compound, symmetry, system, theory, result
Li2CdZnGeO5, P21, -, SCAN, magnetic moment 0.0 μB per atom
lead magnesium niobium oxide Pb2MgNb2O10, #4, start: r²SCAN, G0W0@r²SCAN, least direct gap by G0W0 from r2SCAN 1.82 eV; excess of the least direct gap over the band gap by G0W0 from r2SCAN 0.00 eV
Sr12Ag4Te15, C2/m, -, r2SCAN meta-GGA, density 5.11 g/cm³; energy above competing phases 57 meV/atom; cohesive energy 3.71 eV/atom; states at Fermi level 0.34 per eV per atom
CaCs2GeO4, #82, -, r2SCAN meta-GGA, volume 21 Å³ per atom
magnesium zinc gallium selenide Mg8Zn3GaSe12, #8, (010) surface, r2SCAN meta-GGA, surface energy 0.5 J/m²
intermetallic VCr2 (114) surface, #139, -, r2SCAN meta-GGA, work function 3.8 eV
vaterite CCaO3, #15, -, HSE06 hybrid DFT, calculated band gap 7.1 eV
tantalum sulfide TaS2, #40, (100) surface, r²SCAN+rVV10, ionization energy 6.1 eV